Calculated properties

According to r²SCAN, a substitutional Sc impurity at the Ga site complexed with a substitutional Si impurity at the Ga site in hexagonal gallium(III) nitride (charge +1, atom: Sc with 4 N at 2.04 to 2.12 Å, part of the defect) has a ground-state partial charge on scandium from Bader analysis of 1.88 e.
At the r²SCAN level, a substitutional F impurity at the O site complexed with a substitutional N impurity at the O site in cubic scandium(III) oxide (Ia$\bar{3}$) (charge 0, atom: Sc with 1 N at 2.03 Å, 4 O at 2.03 to 2.21 Å and 1 F at 2.33 Å, 2.0 Å from the defect) shows a ground-state partial charge on scandium from Bader analysis of 2.02 e and a defect-induced change in the Bader charge on scandium of -0.05 e.